Computed values

DFT-PBEsol gives Mn3Pt (Pm-3m) (+3% biaxial strain in the (110) plane, other dimensions held) (remark: doubtful) a magnetic moment per atom of 0.30 μ_B/atom. DFT-PBEsol predicts that rutile VO2 (P42/mnm) (+1.5% biaxial strain in the (110) plane, other dimensions held) has a magnetic moment per atom of 0.33 μ_B/atom. PBEsol+U gives cubic Gd3GaO (Pm-3m, No. 221) (remark: not the ground state) a magnetic moment per atom of 4.37 μ_B/atom. LDA (VWN) gives L12 Fe3Pt (Pm-3m, No. 221) ((110)-plane biaxial strain: +1.2%) a magnetic moment per atom of 2.07 μ_B/atom. In experiments on unstrained Fe3Pt (Cu3Au type, Pm-3m), the saturation moment per atom is 2.24 μB (0 K, ordered state).